Calculated properties

[PBEsol] orthorhombic barium titanium lead oxide Ba3Ti2PbO9 [Cmmm]: formation energy = -2.69 eV per atom